Simulation summary

Crystal	Symmetry	Method	Remark	Energy of mixing from Ga5P4As and Ga5Sb4As in the R3m structure [meV/atom]
monoclinic Ga$_{10}$Sb$_{7}$PAs$_{2}$	Pm, monoclinic	revPBE	doubtful: it includes the strain energy of another functional's geometry	16.52